With MACE-MPA-0 (machine-learned potential), we obtain for CaSrSTe (space group R3m, #160) a heat of formation of -1.89 eV atom⁻¹. Calculations on beta-AlGaO3 (-2% biaxial strain in the (001) plane) with PET-OMat-S (machine-learned potential) yield a strain energy per atom of 9.598 meV/atom and an average in-plane stress (σxx + σyy)/2 (tensile > 0) of -7.550 GPa. With PBE, we obtain for alpha-Ti (space group P63/mmc) (-2.4% biaxial strain in the (0001) plane, other dimensions held) a density of states within about 0.2 eV of the Fermi energy of 1.051 states/eV per atom, an average band velocity magnitude at EF of 2.760 10⁵ m/s and an average in-plane stress (σxx + σyy)/2 (tensile > 0) of -6.863 GPa. With PBE, we obtain for Fe3Sb (space group Pm-3m, #221) a spin polarization around the Fermi energy of -40.79 %, a maximum site-projected spin moment of 2.657 μB, a G_Hill of 52.64 GPa, an E_Hill of 137.7 GPa, an elastic stiffness constant C11 of 158.8 GPa and an elastic stiffness constant C12 of 99.73 GPa. Calculations on GeSiN2O (space group Cc) (-3% biaxial strain in the (001) plane) with PBE yield an a-axis length of 8.934 Å, a unit-cell edge length b of 5.514 Å, a unit cell dimension c of 5.056 Å, a D_calc of 3.860 g/cm3, an average nearest-neighbor distance ⟨dNN⟩ of 1.698 Å and a shortest bond length from O to its first coordination sphere of 1.631 Å. With MACE-MPA-0 (machine-learned potential), we obtain for CrHf2N3 (space group C2/c, #15) an average volume per atom of 10.8 Å³ per atom. With PBE, we obtain for AgSr2O4 (space group I4/mmm, #139) (+1.5% uniaxial strain along [100]) a calculated bandgap of 0.00 eV. With optB88-vdW, we obtain for Ge2BiSbTe5 (space group R3m) an average volume per atom of 33.4 Å³ per atom.